Simulation summary

1. Y2Nb2C3 in C2/m, (101) surface: r2SCAN surface energy 1.74 J/m²
2. Zr₈C₄O₃ in C2/m, point defect Cᵢ: r2SCAN change in the cell's net magnetic moment due to a single carbon interstitial 0.00 μ_B
3. Zn3Mo2O9 in P21/m: HSE06 high-frequency relative permittivity 3.16, wavenumber of the lowest optical phonon at the Γ point 22 cm⁻¹, maximum phonon frequency ω_max at Γ (with NAC) 1042 cm⁻¹
4. CaCO₃ in P1̄: r²SCAN (on a learned potential's structures, which DFT didn't relax again where its forces were small, with any size correction from that potential's own relaxations) (remark: here with no correction for the supercell's size) interstitial Cu migration barrier along the lowest-energy path 0.376 eV
5. HoBi₇Zn₁₆V₈O₄₈ in P1: r2SCAN V/N 12.9 Å³/atom
6. Ba₈AgZn₇(CO₃)₈F₁₆ in P6̄: r2SCAN (remark: the magnetic order is undecided) highest magnetic moment on any atom 0.51 μ_B, volume magnetization μ0M 0.01 T, energy advantage of parallel spin alignment over the best alternative arrangement 0.0 meV per magnetic atom
7. Bi2Ir2O7 in Fd-3m: r2SCAN net magnetization 0.00 μB/atom
8. MgIr₂O₆ in P3̄1m: r2SCAN (remark: the magnetic order is undecided) highest magnetic moment on any atom 0.70 μ_B, volume magnetization μ0M 0.00 T